transition-state theory on rev-vdW-DF2//r2SCAN+rVV10 gives the reaction [C6H6N]* + Hf(OiPr)4 → OiPr* + [C6H6N]Hf(OiPr)3 (Hf(OiPr)4 = tetraisopropoxohafnium) at a full inhibitor layer of aniline (bound by aniline + OH* → C6H6N* + H2O; 4.2 per nm²), less one molecule per cell, on amorphous HfO2 with 6.7 OH per nm² (1.19 nm² cell, gas at 10 Pa) (remark: not checked against measurements; from a constrained structure, not a true saddle; one patch of a glass that a learned potential made; with estimated vibrations) a log10 of the reaction probability per collision (250 °C) of -9.9.